DFT results

When rutile TiO2 with 1 In for Ti and 1 interstitial Li in 16 formula units (lowest arrangement found, stress-free, space group P1) is calculated with r²SCAN+rVV10 (remark: not checked against measurements; the rutile cell can't hold a distortion that may lower it), the ECoN(In) is 6, the largest indium shift from the ideal position is 0.09 Å, the largest oxygen shift from the ideal position is 0.27 Å, the average bond length at the Li sites is 1.938 Å, the d_min of Li bonds is 1.819 Å and the ECoN(Li) is 5.